Simulation summary

[PBEsol+DMFT] CoPt4Ni (space group P4/mmm, No. 123): largest lasting moment of a d shell in the paramagnet = 1.314 μB, largest instantaneous moment of a d shell = 1.795 μB, mass enhancement of the quasiparticles = 2.078
[PBEsol+DMFT] Mo3VTe8 (space group Imm2), neutral Mo-on-Te antisite (site 3 of 4), 24-atom cell: largest lasting moment of a d shell in the paramagnet = 0.655 μB, largest instantaneous moment of a d shell = 2.024 μB
[PBEsol+DMFT] RuPtO4(010) slab (space group P21/c, No. 14), film thickness 4.5 Å: largest lasting moment of a d shell in the paramagnet = 0.297 μB, largest instantaneous moment of a d shell = 1.617 μB
[PBEsol+DMFT] L12 Fe3Ge: largest lasting moment of a d shell in the paramagnet = 1.498 μB, largest instantaneous moment of a d shell = 2.175 μB
[PBEsol+DMFT] SrMg2Rh2 (space group I4/mmm, No. 139): largest lasting moment of a d shell in the paramagnet = 0.046 μB, largest instantaneous moment of a d shell = 0.952 μB
[PBEsol+DMFT] wurtzite MnSe(10-10) slab, film thickness 7.2 Å (remark: not the ground state): largest lasting moment of a d shell in the paramagnet = 4.833 μB, largest instantaneous moment of a d shell = 4.851 μB
[PBEsol+DMFT] rock-salt HfN, substitutional Mn on the Hf site, dopant: Mn, 12.5%: largest lasting moment of a d shell in the paramagnet = 4.559 μB, largest instantaneous moment of a d shell = 4.611 μB
[PBEsol+DMFT] Co3PdNi4 (space group Pmm2, No. 25), substitutional Ga on the Co site (next to 6 Co, 2 Ni and 4 Pd), 1/12 substitution: largest lasting moment of a d shell in the paramagnet = 1.363 μB, largest instantaneous moment of a d shell = 1.786 μB
[PBEsol+DMFT] Ni3PtCu12 (space group Im-3m): largest lasting moment of a d shell in the paramagnet = 0.179 μB, largest instantaneous moment of a d shell = 0.961 μB, mass enhancement of the quasiparticles = 1.300
[PBEsol+DMFT] FePtNi2 (space group I4/mmm), (100) surface, 3.6 Å film: largest lasting moment of a d shell in the paramagnet = 2.884 μB, largest instantaneous moment of a d shell = 2.992 μB
[PBEsol+DMFT] SrTiNiAs2 (space group I-4m2): largest lasting moment of a d shell in the paramagnet = 0.085 μB, largest instantaneous moment of a d shell = 1.616 μB, mass enhancement of the quasiparticles = 1.324
[PBEsol+DMFT] Mn2Ge(10-10) slab (space group P63/mmc, No. 194), film thickness 7.1 Å: largest lasting moment of a d shell in the paramagnet = 3.658 μB, largest instantaneous moment of a d shell = 3.781 μB
[PBEsol+DMFT] CoPt4 (space group I4/mmm, No. 139), neutral Pt vacancy (next to 12 Pt), 25 atoms per supercell: largest lasting moment of a d shell in the paramagnet = 1.571 μB, largest instantaneous moment of a d shell = 1.917 μB
[PBEsol+DMFT] TaFeCoGa (space group F-43m, No. 216): largest lasting moment of a d shell in the paramagnet = 0.556 μB, largest instantaneous moment of a d shell = 1.737 μB, mass enhancement of the quasiparticles = 1.827
[PBEsol+DMFT] TiIn, thin film exposing the (001) face, film thickness ca. 10 Å, Miller–Bravais indices {10-10} in the hexagonal parent, Au substitution at the outermost In positions: largest lasting moment of a d shell in the paramagnet = 0.836 μB, largest instantaneous moment of a d shell = 1.821 μB, mass enhancement of the quasiparticles = 1.695
[PBEsol+DMFT] CoNi2Zn(10-10) slab (space group R-3m, No. 166), film thickness 3.6 Å: largest lasting moment of a d shell in the paramagnet = 1.826 μB, largest instantaneous moment of a d shell = 1.948 μB